Simulation summary

formula, space group, system, functional, spin population summed over all Nb atoms [electrons], spin population summed over all O atoms [electrons], spin population summed over all Zr atoms [electrons]
monoclinic ZrO2, "P21/c, #14", "zirconium-site niobium, charge state 0, total spin 1/2, approximate point group C1", PBEsol on HSE06 geometries, 0.66, 0.22, 0.12